First-principles data

| Compound | Space group | System | Theory | Result |
|---|---|---|---|---|
| SnGeSi4N8 | Pm | +2.4% uniaxial strain along [100] | PBE+D3 | hole mass (harmonic mean over directions) 1.284 m_e |
| Mg2CdZn3Se6 | P3m1 | +0.5% biaxial strain in the (11-20) plane | CHGNet 0.3.0+D3(BJ) (machine-learned potential) | volume 24.7 Å³/atom |